magnesium vanadium oxide (Mg₃VO₄) [P2/c] by r2SCAN+U → vanadium electric field gradient (V_zz) 0.40 ×10²¹ V/m², EFG asymmetry parameter η at the V site 0.07, unsigned quadrupole coupling constant (QCC) of V 0.497 MHz, highest zero-field quadrupole resonance frequency of the V nuclei 0.106 MHz